Computed values

We ran DFT-r2SCAN on Pt4PdSr in P-6m2 and found that its formation energy per atom is -0.59 eV per atom.
When FeWP8 in P-31c is calculated with DFT-r2SCAN, the avg. Bader charge (W) is 0.97 e, the avg. Bader charge (Fe) is 0.35 e and the avg. Bader charge (P) is -0.16 e.
We ran DFT-r2SCAN on CdPd2Sm2 in P4/mbm and found that its interband contribution to ε_2 at 0.5 eV is 70, its interband contribution to ε_2 at 0.75 eV is 63, its interband contribution to ε_2 at 1 eV is 41, its interband contribution to ε_2 at 1.25 eV is 24, its interband contribution to ε_2 at 1.5 eV is 18 and its interband contribution to ε_2 at 2 eV is 12.
We ran DFT-r2SCAN on Rh2MgSc2 in Immm and found that its Sc-site V_zz is -1.97 ×10²¹ V/m², its EFG asymmetry parameter η at the Sc site is 0.41, its absolute value of the nuclear quadrupole coupling constant of scandium is 10.5 MHz, its highest pure quadrupole resonance frequency of scandium is 2.20 MHz, its Mg-site V_zz is 2.93 ×10²¹ V/m² and its EFG asymmetry parameter η at the Mg site is 0.52.
We ran DFT-HSE06 on Y3Ag3HfTe8 in R-3m and found that its calculated lowest direct bandgap is 1.24 eV, its calculated electronic band gap E_g with SOC included is 0.82 eV and its calculated min. direct gap (incl. SOC) is 0.95 eV.
We ran r2SCAN+rVV10 on C12H20N4O2 in P-1 and found that its average Bader volume of C is 8.0 Å3, its average Bader volume of H is 6.0 Å3, its average Bader volume of O is 14.8 Å3 and its average Bader volume of N is 13.5 Å3.
When Ni3Na2F8 in C2/m is calculated with r2SCAN+U, the hole eff. mass (4° from c) is 8.6 m0 and the hole effective mass along [010] is 12 m0.
When In9Ni2 in P2/m is calculated with DFT-r2SCAN, the interband contribution to ε_2 at 0.5 eV is 156, the interband contribution to ε_2 at 0.75 eV is 93, the interband contribution to ε_2 at 1 eV is 58, the interband contribution to ε_2 at 1.25 eV is 45, the interband contribution to ε_2 at 1.5 eV is 36 and the interband contribution to ε_2 at 2 eV is 24.
We ran DFT-r2SCAN on Sr2Ti6O11N2 in Cm and found that its B/G ratio is 2.19, its longitudinal sound velocity is 7.33 km/s, its transverse wave speed c_T is 3.90 km/s, its Debye-averaged speed of sound is 4.36 km/s, its Debye temperature T_D is 560 K and its minimum lattice thermal conductivity κ_min is 1.6 W m-1 K-1.
We ran DFT-r2SCAN on Al9Ni2Sr in P6/mmm and found that its interband contribution to ε_2 at 0.5 eV is 50, its interband contribution to ε_2 at 0.75 eV is 32, its interband contribution to ε_2 at 1 eV is 22, its interband contribution to ε_2 at 1.25 eV is 31, its interband contribution to ε_2 at 1.5 eV is 32 and its interband contribution to ε_2 at 2 eV is 41.
We ran DFT-r2SCAN on AlZnCuPd in P4mm and found that its interband contribution to ε_2 at 0.5 eV is 19, its interband contribution to ε_2 at 0.75 eV is 16, its interband contribution to ε_2 at 1 eV is 17, its interband contribution to ε_2 at 1.25 eV is 20, its interband contribution to ε_2 at 1.5 eV is 16 and its interband contribution to ε_2 at 2 eV is 6.4.
When PmLuSe3 in Cmcm is calculated with r2SCAN+rVV10, the V/N is 25.5 A^3/atom.
When CaMnF4 in P4/nbm is calculated with r2SCAN+U (remark: elastically unstable), the density is 3.69 g/cm3.
When AgPd3La2 in Pnma is calculated with DFT-r2SCAN, the La 5d partial density of states at the Fermi level per eV per La atom is 0.82, the La 4f partial density of states at the Fermi level per eV per La atom is 0.067, the Pd 4d partial density of states at the Fermi level per eV per Pd atom is 0.15 and the Ag 4d partial density of states at the Fermi level per eV per Ag atom is 0.056.
When Mg3Y2La in P4/mmm is calculated with DFT-r2SCAN, the La 5d partial density of states at the Fermi level per eV per La atom is 1.85, the La 4f partial density of states at the Fermi level per eV per La atom is 0.18 and the Y 4d partial density of states at the Fermi level per eV per Y atom is 1.75.
When Cr3B7O13Cl in F-43c is calculated with DFT-HSE06, the calculated bandgap is 4.60 eV.
When Eu2In in Pnma is calculated with DFT-r2SCAN, the elastic stiffness constant C44 is 18.5 GPa, the elastic stiffness constant C55 is 9.1 GPa and the elastic stiffness constant C66 is 12.0 GPa.
When MoW in Cmmm is calculated with DFT-r2SCAN, the N(E_F) with SOC is 0.45 per eV per atom.
We ran DFT-r2SCAN on YSc2MgPt4 in R-3m and found that its 450 nm reflectance is 43 %, its 550 nm reflectance is 57 %, its 633 nm reflectance is 62 % and its 650 nm reflectance is 64 %.
We ran r2SCAN+U on CrIn2LiF6 in Fm-3m and found that its ΔE_hull is 61 meV per atom and its density is 4.86 g/cm3.
We ran DFT-r2SCAN on Ga2NiY2 in C2/m and found that its Ni-site V_zz is 3.20 ×10²¹ V/m², its EFG asymmetry parameter η at the Ni site is 0.34, its absolute value of the nuclear quadrupole coupling constant of nickel is 12.5 MHz and its highest pure quadrupole resonance frequency of nickel is 6.39 MHz.
When Li2ScAlS4 in Imma is calculated with DFT-HSE06, the calculated bandgap is 2.75 eV.
When AlSc2Y6 in P42/mnm is calculated with DFT-r2SCAN, the maximum spin moment within an atomic sphere is 0.54 μ_B, the avg. spin splitting (VBM − 1 eV to VBM) is 0.026 eV, the average spin splitting in the lowest 1 eV of unoccupied states is 0.023 eV, the maximum current spin polarization is 13 % and the energy of the lowest competing magnetic order relative to the lowest altermagnetic order is 11 meV per magnetic atom.
We ran DFT-r2SCAN on defect chalcopyrite mercury gallium selenide in I-4 and found that its r2SCAN gap without SOC is 1.44 eV. In the lab, it shows a band gap of 1.95 eV (single crystal, photoelectric measurements).